Simulation summary

## Fe6InGe in P4/mmm, on the lattice of Fe6AlGe
hybrid DFT (HSE06) results
electronic DOS in a window of about ±0.2 eV centered on the Fermi energy: 0.326 states/eV per atom
spin polarization near EF: -25.68 %
largest atomic spin magnetic moment: 3.004 μ_B

## rhombohedral Ga3 Se2 in R-3m, #166
MS1 results
electronic DOS in a window of about ±0.2 eV centered on the Fermi energy: 0.273 states/eV per atom

## MoAu5 in P2/m, +1.6% biaxial strain in the (001) plane, other dimensions held
DFT (PBEsol) results
net magnetization: 0.00 μ_B/atom

## monoclinic Mo1 Nb4 Ta2 in C2/m, #12
DFT (PBEsol) results
electronic DOS in a window of about ±0.2 eV centered on the Fermi energy: 1.136 states/eV per atom

## Rb2HfClBr5 in I4mm
DFT (PBEsol) results
remark: doubtful
hole effective mass mh* harmonically averaged over directions: 1.035 m_0

## macedonite (PbTiO₃)
TASK results
hole effective mass mh* harmonically averaged over directions: 0.626 m_0

## monoclinic Au6 In1 Sc8 Zn1 in C2/m, #12
DFT (r2SCAN) results
volume per atom: 19.7 Å3/atom

## orthorhombic Ir2 O8 Ti1 W1 in Cmm2, #35, +0.5% (100) biaxial strain
DFT (r2SCAN) results
volume per atom: 11.1 Å3/atom